WAs2Te2 [P3m1, no. 156] by r2SCAN+rVV10 => cell volume per atom 25.9 Å3/atom
ZrTiN [Pmmn, no. 59] by DFT-r2SCAN => shear modulus 93 GPa, Young's modulus (Y) 235 GPa
Sc2AsTe [P63/mmc], spin-orbit: if heavy by the Boltzmann equation for a metal (on r2SCAN's electron-phonon coupling, with PBEsol's spin-orbit correction) => phonon-limited electrical resistivity at 300 K 26.23 μΩ·cm, minimum over directions of the phonon-limited resistivity ρ at 300 K (r2SCAN, with SOC correction if any) 18.42 μΩ·cm, resistivity anisotropy ρ_max/ρ_min (r2SCAN, with any spin-orbit correction) 9.41, r2SCAN electron mean free path at 300 K, including any spin-orbit correction 7.6 nm, r2SCAN Drude scattering time τ of electrons at 300 K, including any SOC correction 17.4 fs, ρ(300 K) for 8 nm × 8 nm wire (r2SCAN, SOC-corrected where applicable) 29.7 μΩ·cm
KMoOCl5 [C2/m] by DFT-HSE06 => calculated bandgap energy 1.55 eV
SrCdO2 [Pnma] by DFT-r2SCAN => theoretical density 6.37 g cm⁻³, energy relative to the most stable decomposition products -7 meV/atom, cohesive energy 4.26 eV atom⁻¹
Hg3Mo8Se16 [P-3m1, no. 164] by r2SCAN+rVV10 => cell volume per atom 22.4 Å3/atom
Al2CrO6 [P42/mnm, no. 136] by DFT-HSE06 => calculated bandgap energy 0.00 eV
Ag2In2Te3S [C2, no. 5] by DFT-HSE06 => calculated bandgap energy 1.06 eV
NaY2RuIrH12 [R3m], (11-20) surface by DFT-r2SCAN => E_surf 0.79 J/m²
ScMnPd2 [P4/mmm, no. 123] by DFT-r2SCAN => calculated bandgap energy 0.00 eV
silica (SiO2) [C2/c, no. 15] by DFT-PBEsol => shear modulus 42 GPa, Young's modulus (Y) 100 GPa [experiment: SiO2 (amorphous, fused quartz): shear modulus = 31 GPa (293 K); SiO2 (amorphous, fused silica): Young's modulus = 69 GPa (fiber)]
Rb4Mg3Hg3Te8 [P-1, no. 2] by Boltzmann equation in r2SCAN+rVV10 => average phonon broadening relative to mode frequency at 300 K from the BTE with the r2SCAN functional 20.42 %